DFT results

Crystal; Symmetry; System; Theory; Remark; Result
Mg2Co2Ge; C2/m; -; LDA; -; "N(E) within ~0.4 eV of E_F 0.647 states/eV per atom; spin polarization ratio near the Fermi energy 1.69 %; maximum atom-resolved spin moment 0.220 μ_B"
BaCuAlSi2; I-4m2; (100) surface, 8.7 Å film; optB86b-vdW; doubtful: it includes the strain energy of another functional's geometry; γ_surf 0.99 J/m^2
Ga3AlSiO8; Cm; F substituting for O (site 2 of 8), 1 in 16; PBEsol; -; "computed widest DOS gap near the Fermi level E_F 2.688 eV; computed occupied-unoccupied gap 0.000 eV"
SrAgTeF; P4/nmm; P(Te) center, 1-in-8 replacement; r2SCAN+D3(BJ)-ATM; doubtful; "total magnetic moment per cell 0.333 μ_B; maximum atom-resolved spin moment 0.098 μ_B"
Sb2OS2; Cmc21; (100) slab, t_film = 5.8 Å; TASK; doubtful: the cells may differ in a second way, such as a distortion that only some of them made, so their differences needn't come from the stated change; computed E_g (direct) 1.254 eV
TiNb2Mn3; P4/mmm; (110) slab, t_film = 8.5 Å; PBEsol; -; net magnetic moment μ 0.39 μB per atom
In3Ga3S2Te4; Cm; -; rVV10; without LO-TO splitting; ω_max(Γ) 281 cm-1
PtN2; Pa-3; Mn(Pt) center, 1-in-16 replacement; vdW-DF-cx; doubtful: it includes the strain energy of another functional's geometry; substitutional energy -0.69 eV
RhPd6Pt2; Immm; -; vdW-DF-C09; doubtful: it includes the strain energy of another functional's geometry; ΔE_mix vs. I4/mmm RhPt8 and I4/mmm RhPd8 -10.15 meV/atom
wolframite InTaO4; P2/c; Pt substituting for In, 25% Pt; optB86b-vdW; -; "total magnetic moment per cell 0.999 μ_B; maximum atom-resolved spin moment 0.568 μ_B"
MgNi; P63/mmc; (10-10) slab, t_film = 8.6 Å; PBEsol; -; N(E) within ~0.2 eV of E_F 0.674 states/eV per atom
TaPt9Cu2; P4/mmm; -; r2SCAN+D3(BJ)-ATM; -; N(E) within ~0.4 eV of E_F 0.816 states/eV per atom
double perovskite Ba2CdWO6; -; Ga(Cd) center, 1-in-4 replacement; LDA; doubtful; "total magnetic moment per cell 0.191 μ_B; maximum atom-resolved spin moment 0.044 μ_B"
ScBN2; P3m1; (11-20) slab, t_film = 4.6 Å; HLE17; -; ionization potential 4.25 eV
KBrF6; R-3m; (11-20) slab, t_film = 11.5 Å; PBEsol; -; γ_surf 0.05 J/m^2
EuHg; Pm-3m; -; HSE06; doubtful: it includes the strain energy of another functional's geometry; formation energy -0.53 eV/atom
Co5Pt3Ni6; P3m1; -; HSE12; doubtful: the cell isn't fully relaxed; "N(E) within ~0.4 eV of E_F 0.322 states/eV per atom; spin polarization ratio near the Fermi energy -24.82 %; maximum atom-resolved spin moment 2.371 μ_B"
CaLa2Ru; C2/m; Ru(La)[0] center (3-fold site), 24-site supercell, all Δμ = 0 relative to the elemental phases; r²SCAN; -; defect formation enthalpy ΔH_f 2.00 eV
MgSc14Hf; P4/mmm; -; BEEF-vdW; -; N(E) within ~0.4 eV of E_F 1.762 states/eV per atom
ScTi3; P63/mmc; V(Ti)[0] center, supercell of 24 atoms, under titanium-rich conditions; HSE06; doubtful: it includes the strain energy of another functional's geometry; defect formation enthalpy ΔH_f 2.35 eV
Sc2Se; P63/mmc; -; PET-OMat-S (machine-learned potential); -; mean atomic volume 22.8 Å3/atom
GaAlS3; Cmc21; sheet, 1 layer; rVV10; -; formation energy -0.94 eV/atom
1T-NbSe2; P-3m1; -; GFN1-xTB (tight binding); -; N(E) within ~0.4 eV of E_F 1.032 states/eV per atom
In6Al7; R-3m; Pb(In) center (16-fold site), 1-in-24 replacement; HSE06; -; substitutional energy 0.11 eV
YCo2In; Pmma; Ag(In) center, 1-in-8 replacement; PBEsol; -; "N(E) within ~0.4 eV of E_F 1.151 states/eV per atom; spin polarization ratio near the Fermi energy -47.53 %; maximum atom-resolved spin moment 1.415 μ_B"
ordered CdSe0.5Te0.5; Pmm2; V(Cd)[0] center (site 5 of 6), 24-site supercell, all Δμ = 0 relative to the elemental phases; MS0; doubtful: it includes the strain energy of another functional's geometry; defect formation enthalpy ΔH_f 2.84 eV
chalcopyrite CuBSe2; I-42d; Hf(Cu) center, 1-in-8 replacement; PET-OMat-S (machine-learned potential); -; substitutional energy 2.65 eV
L12 Ni3Sn; -; Lu(Sn) center, 1-in-8 replacement; MS-B86bl; -; N(E) within ~0.4 eV of E_F 0.808 states/eV per atom
MgY2; Cmcm; (001) slab, t_film = 13.5 Å; r2SCAN+D3(BJ)-ATM; -; γ_surf 1.14 J/m^2
Y3AlC3; Pmma; -; r2SCAN+rVV10; -; N(E) within ~0.4 eV of E_F 0.288 states/eV per atom
Rb2ReFCl5; I4mm; neutral Re vacancy, 36-atom cell, from the pure elements; r2SCAN+rVV10; doubtful: it includes the strain energy of another functional's geometry; defect formation enthalpy ΔH_f 7.86 eV
Ta2CrS5Se; Cm; nanosheet, 2 layers thick; r2SCAN+D3(BJ); doubtful; work function Φ 5.79 eV